Calculated properties

compound  symmetry  case  functional  remark  result
orthorhombic YAu<sub>3</sub>  Pmmn  Au-site Ga (Ga<sub>Au</sub>) (site 1 of 2), 1/24 substitution  HISS  -  mean density of states in a window of roughly ±0.4 eV centred on E<sub>F</sub> 0.301 states/eV per atom
orthorhombic CoPd<sub>5</sub>  Cmmm  (100) face, film thickness 7.6 Å  HSE03  -  mean density of states in a window of roughly ±0.2 eV centred on E<sub>F</sub> 0.467 states/eV per atom; maximum spin magnetic moment on a single atom 2.628 μB
monoclinic Nb<sub>6</sub>Mo<sub>5</sub>Ge  C2/m  neutral Nb vacancy (V<sub>Nb</sub>) (next to 1 Ge, 7 Mo and 6 Nb), 24-atom cell, chemical potentials of the pure elements  DFT (PBEsol)  -  formation enthalpy 4.08 eV
orthorhombic Pb<sub>2</sub>Sn<sub>2</sub>Se<sub>3</sub>Te  Pmmm  neutral Te-on-Sn antisite defect (Te<sub>Sn</sub>), 32-atom cell, chemical potentials of the pure elements  PET-OMat-S (machine-learned potential)  -  formation enthalpy 1.19 eV
cubic NiSbTe  P2<sub>1</sub>3  (001) face, film thickness 12.5 Å  DFT (PBEsol)  -  mean density of states in a window of roughly ±0.2 eV centred on E<sub>F</sub> 0.480 states/eV per atom
InGaAl2N4  I-4  As_Al defect (site 1 of 2), sublattice concentration 1/8  HSE06@PBE  -  calculated largest gap near E<sub>F</sub> 1.355 eV; calculated energy of the lowest unoccupied state relative to the highest occupied state 1.121 eV
rhombohedral Sc<sub>5</sub>Ti<sub>3</sub>N<sub>8</sub>  R-3m  Sc-site In (In<sub>Sc</sub>) (site 1 of 3), doped with 20% indium  HISS  -  mean density of states in a window of roughly ±0.4 eV centred on E<sub>F</sub> 0.178 states/eV per atom
cubic Cs<sub>2</sub>KVCl<sub>6</sub>  Fm-3m  vanadium-site Cr (Cr<sub>V</sub>), 1/4 substitution  vdW-DF-C09  -  degree of spin polarisation around E<sub>F</sub> 100 %; total spin magnetic moment of the cell 9 μB; maximum spin magnetic moment on a single atom 2.884 μB
orthorhombic Pt<sub>2</sub>Co<sub>3</sub>Rh<sub>5</sub>Ni<sub>6</sub>  Fmm2  -  SevenNet-0 (machine-learned potential)  -  B<sub>0</sub> 220 GPa
orthorhombic UO<sub>3</sub>  P2<sub>1</sub>2<sub>1</sub>2<sub>1</sub>  O-site P (P<sub>O</sub>) (site 1 of 3), 1/24 substitution  LDA+U  -  total spin magnetic moment of the cell 1 μB; maximum spin magnetic moment on a single atom 0.742 μB
cubic MgPd<sub>2</sub>Cu  Fm-3m  (110) face, film thickness 4.3 Å  DFT (r2SCAN)  -  mean density of states in a window of roughly ±0.2 eV centred on E<sub>F</sub> 0.275 states/eV per atom
tetragonal Mg<sub>5</sub>Pd<sub>4</sub>Sn  P4/mmm  (110) face, film thickness 8.8 Å  BEEF-vdW  doubtful: it includes the strain energy of another functional's geometry  surface energy γ 0.95 J m⁻²
tetragonal TaPd  P4/nmm  Pd-site Li (Li<sub>Pd</sub>), 1/16 substitution  optPBE-vdW  -  substitution energy 1.24 eV
orthorhombic YCo<sub>2</sub>Ga<sub>2</sub>  Cmme  Y-site Zr (Zr<sub>Y</sub>), 1/6 substitution  MS-B86bl  doubtful: it includes the strain energy of another functional's geometry  substitution energy 0.55 eV
MgAg2I4  I-42m  -  DFT (r2SCAN)  -  average volume per atom 38.0 Å³ per atom
Au3Ag7Ga  P3  -  hybrid DFT (HSE06)  -  mean density of states in a window of roughly ±0.4 eV centred on E<sub>F</sub> 0.243 states/eV per atom
monoclinic ZnSi<sub>3</sub>O<sub>7</sub>  Cc  -  hybrid DFT (HSE06)  -  calculated largest gap near E<sub>F</sub> 6.265 eV; calculated energy of the lowest unoccupied state relative to the highest occupied state 6.265 eV
Co21Ga2B6  Fm-3m  Ni substituting for Co (next to 2 B), 1 in 21  DFT (PBEsol)  -  lattice parameter a 10.32 Å; mean dopant-site bond length (CN = 2) 2.068 Å; relative change in volume per atom 0.039 %
monoclinic Fr<sub>4</sub>HgAsP  P2<sub>1</sub>/m  -  r2SCAN+D4+SOC  doubtful: it includes the strain energy of another functional's geometry  mixing enthalpy with respect to R-3m Fr<sub>4</sub>HgP<sub>2</sub> and R-3m Fr<sub>4</sub>HgAs<sub>2</sub> 0.344 meV atom⁻¹
tetragonal Ba<sub>2</sub>ZrTiO<sub>6</sub>  P4mm  neutral O vacancy (V<sub>O</sub>) (next to 1 Ti and 1 Zr), 30-atom simulation cell  DFT (PBEsol)  doubtful: it relaxed to a cell whose proportions differ from the given one's by over 8%  total spin magnetic moment of the cell 1.556 μB; maximum spin magnetic moment on a single atom 0.182 μB
orthorhombic W<sub>5</sub>Ag  Cmmm  (010) face, film thickness 13.9 Å  WC  -  mean density of states in a window of roughly ±0.2 eV centred on E<sub>F</sub> 0.975 states/eV per atom
tetragonal TaV<sub>2</sub>W<sub>3</sub>  P4/mmm  neutral C interstitial (C<sub>i</sub>), 24-atom simulation cell  DFT (r2SCAN)  -  largest host-atom relaxation distance 0.298 Å
monoclinic InGa<sub>3</sub>P<sub>3</sub>Sb  Pm  neutral In-on-P antisite defect (In<sub>P</sub>) (next to 4 Ga), 32-atom cell, chemical potentials of the pure elements  r2SCAN+rVV10  doubtful: it includes the strain energy of another functional's geometry  formation enthalpy 1.83 eV
monoclinic Y<sub>4</sub>Ag<sub>4</sub>Se<sub>3</sub>STe<sub>4</sub>  Pm  -  DFT (r2SCAN)  -  calculated E<sub>gap</sub> 1.91 eV